Calculated properties

* GeSi7 (Cm), at 1.5 GPa: Tersoff (force field) atomic volume 20 Å3/atom
* MgNi₂O₃ (Immm, #71): PBE+U largest local spin magnetic moment μ_spin 1.750 Bohr magnetons